the reaction Al(C2H5)2(Cp)* → Al(C2H5)(Cp)* + C2H5* on Al/Cu-terminated η2-CuAl(001) (axes b < c < a) was studied in harmonic transition-state theory on optB88-vdW//rev-vdW-DF2 (remark: the same calculation in rev-vdW-DF2 missed its lab check on barriers; an adsorbate's ring lies on the surface, and has nearly left its metal), where its log10 of the forward rate constant in s⁻¹ at 200 °C equals 11.4, its log10 of the forward rate constant in s⁻¹ at 300 °C equals 12.0 and its log10 of the forward rate constant in s⁻¹ at 400 °C equals 12.4.
Within r²SCAN on HSE06 geometries, Mn_Zn in zinc oxide ZnO (charge 0, spin 5/2, about C3v symmetry, nucleus: O with 4 Zn at 1.97 to 1.99 Å, 3.21 Å from the atom with the most spin) is found to have a C_Q(¹⁷O) of 0.14 MHz and a Voronoi atomic spin population ρ of 0.005 electrons.